Simulation summary

PBEsol+U predicts that orthorhombic BaTiO3 has a mean clamped-ion dielectric constant of 5.592 and a direction-averaged n(0) of 2.365. Measurements on it find a refractive index of 2.395 (orthorhombic, at 589 nm, least principal value). Measurements on BaTiO3 (P4mm) find an electronic permittivity of 5.8 (square of refractive index).

SG4 predicts that SiO2 (space group P21/c) has a mean clamped-ion dielectric constant of 2.444 and a direction-averaged n(0) of 1.563. When SiO2 (amorphous) is measured, the electronic permittivity is 2.15 (high-frequency dielectric constant) and the refractive index is 1.45 (infrared).

DFT (PBEsol) gives CdZn3S3Se (space group P3m1) (remark: doubtful) a mean clamped-ion dielectric constant of 6.692 and a direction-averaged n(0) of 2.587.

DFT (PBEsol) gives LiScPb2O6 (space group R3) (remark: doubtful) a mean clamped-ion dielectric constant of 6.295 and a direction-averaged n(0) of 2.509.

SG4 predicts that Pb3Sc2O6 (space group I4/mmm) (remark: doubtful) has a mean clamped-ion dielectric constant of 7.507 and a direction-averaged n(0) of 2.740.

EV93 predicts that Ba2CaSb2 (space group P-3m1) (remark: doubtful) has a mean clamped-ion dielectric constant of 9.838 and a direction-averaged n(0) of 3.137.

DFT (PBEsol) gives Zn8SeTe7 (space group Pmm2) (remark: doubtful) a mean clamped-ion dielectric constant of 8.959 and a direction-averaged n(0) of 2.993.

DFT (LDA) gives cubic perovskite BaZrO3 (-3% biaxial strain in the (110) plane) a mean clamped-ion dielectric constant of 4.938 and a direction-averaged n(0) of 2.222. When unstrained BaZrO3 (Pm-3m) is measured, the electronic permittivity is 4.

DFT (PBEsol) predicts that RbInAs (space group C2/m) (remark: doubtful) has a mean clamped-ion dielectric constant of 10.04 and a direction-averaged n(0) of 3.168.

DFT (PBEsol) predicts that InGaCdO4 (space group R3m) (on the lattice of InGaZnO4) (remark: doubtful) has a mean clamped-ion dielectric constant of 4.729 and a direction-averaged n(0) of 2.175.

DFT (PBEsol) predicts that B4P3As (space group I-42m) (remark: doubtful) has a mean clamped-ion dielectric constant of 9.556 and a direction-averaged n(0) of 3.091.

DFT (PBEsol) predicts that KTlIn2ICl3 (space group Pm) has a mean clamped-ion dielectric constant of 5.465 and a direction-averaged n(0) of 2.338.

DFT (PBEsol) predicts that RbK2Cu3Sb2 (space group R-3m) (remark: doubtful) has a mean clamped-ion dielectric constant of 8.725 and a direction-averaged n(0) of 2.954.

HLE16 gives K2Al3 (space group I4/mmm) (remark: doubtful) a mean clamped-ion dielectric constant of 11.82 and a direction-averaged n(0) of 3.438.

DFT (PBEsol) gives SrSbAsO6 (space group P-31c) a mean clamped-ion dielectric constant of 3.526, an absorption edge at α = 10 μm⁻¹ of 4.157 eV, a reflectance (589 nm) of 11.18 %, a refractive index at 589 nm of 2.005, an imaginary refractive index (589 nm) of 0.000 and a refractive index at 193 nm of 1.929.

DFT (PBEsol) predicts that Cs2AgBiBr6 (space group Fm-3m) (+1.2% biaxial strain in the (001) plane) has a mean clamped-ion dielectric constant of 5.387, a direction-averaged n(0) of 2.321 and a signed birefringence (n_ε − n_ω) of 0.040.